DFT results

At the PET-OMat-S+D3(BJ) (machine-learned potential) level, GeHf4SnN8 (Pm) (remark: doubtful: the cell and its end members may not have kept one structure) shows an energy of mixing from GeSn5N8 and GeHf5N8 in the Pm structure of 10.38 meV/atom.

At the r2SCAN+D4 level, the delafossite CuGaO₂ (112̄0) surface (7.4 Å film) shows a surface energy of 1.42 J/m².